interfacial Ag at coincident Cu(111)/Mo(110) (1.11 nm² of interface per solute atom, supercell with 10:8 surface cells, rotation angle 5.3°, in-plane strains in Mo of 0.3% and -1.7%) was studied in DFT (PBEsol) (remark: not checked against measurements; an idealized interface, with no sites tried inside the Mo), where its segregation energy from a substitutional site in bulk Cu (negative if bound) (most stable site) equals -0.09 eV.

Re solute at the Σ3 (112)[1-10] STGB in fcc Cu (substitutional at the most open Cu site, one solute per 0.63 nm²) was studied in DFT (r2SCAN) (remark: this method missed its lab check), where its segregation energy from a substitutional site in bulk Cu (negative if bound) equals -0.15 eV.

Within DFT (r2SCAN), As-doped Cu(111)/bcc Ta(110) coincidence interface (0.78 nm² of interface per solute atom, supercell with 14:10 surface cells, rotation angle 10.2°, in-plane strains in Ta of 3.1% and -2.7%) (remark: not checked against measurements; an idealized interface, with no sites tried inside the Ta) is found to have a segregation energy from a substitutional site in bulk Cu (negative if bound) (most stable site) of -0.64 eV.

Within DFT (PBEsol), F at the coincidence interface of Cu(111) with Ta-terminated trigonal Ta2N(0001) (one solute atom per 0.72 nm², matched at 13:9 surface cells, rotated by 13.9°, Ta2N strained by -1.2% and -1.2%) (remark: not checked against measurements; an idealized interface, with no sites tried inside the Ta2N) is found to have a segregation energy from a substitutional site in bulk Cu (negative if bound) (most stable site) of -1.14 eV.

Within RPBE, tungsten at the coincidence-lattice interface of copper (111) with the titanium-terminated (111) face of TiN (interfacial solute density of one atom per 0.66 nm², 4:3 surface cells in coincidence at 30°, TiN side strained by -2.4% and -2.4%) (remark: not checked against measurements; an idealized interface, with no sites tried inside the TiN) is found to have a segregation energy from a substitutional site in bulk Cu (negative if bound) (most stable site) of -0.87 eV.

Te segregant at the coincidence interface between Cu(111) and β-Si₃N₄(0001) (interfacial solute density of one atom per 0.50 nm², 9:1 surface cells in coincidence at 0°, Si₃N₄ side strained by -0.3% and -0.3%) was studied in DFT (r2SCAN) (remark: not checked against measurements; an idealized interface, with no sites tried inside the Si3N4), where its segregation energy from a substitutional site in bulk Cu (negative if bound) (most stable site) equals -0.95 eV.

Within DFT (r2SCAN), interfacial Ru at coincident Cu(111)/W(110) (substitution at the most open Cu site, coverage one solute per 1.11 nm², 10:8 surface-cell coincidence, twist 5.3°, W strained -0.3%/-2.3%) (remark: not checked against measurements; an idealized interface, with no sites tried inside the W) is found to have a segregation energy from a substitutional site in bulk Cu (negative if bound) of -0.96 eV.

Within r²SCAN+rVV10, ruthenium at the coherent interface between copper (111) and bilayer hexagonal BN (on the highest-compression Cu site, 1 solute per 0.66 nm², 1:1 surface-cell ratio, 0° in-plane rotation, BN under 0.7% and 0.7% strain) (remark: not checked against measurements; an idealized interface, with no sites tried inside the BN) is found to have a segregation energy from a substitutional site in bulk Cu (negative if bound) of 0.15 eV.

Within r²SCAN+rVV10, Ge at the coincidence interface of Cu(111) with two sheets of graphene (one solute atom per 0.66 nm², matched at 12:13 surface cells, rotated by 16.1°, graphene strained by -1.5% and -1.5%) (remark: not checked against measurements; an idealized interface, with no sites tried inside the graphene) is found to have a segregation energy from a substitutional site in bulk Cu (negative if bound) (most stable site) of -0.74 eV.

interfacial Re at coincident Cu(111)/Ru(0001) (0.72 nm² of interface per solute atom, supercell with 13:12 surface cells, rotation angle 16.1°, in-plane strains in Ru of -2.7% and -2.7%) was studied in DFT (r2SCAN) (remark: not checked against measurements; an idealized interface, with no sites tried inside the Ru), where its segregation energy from a substitutional site in bulk Cu (negative if bound) (most stable site) equals -1.12 eV.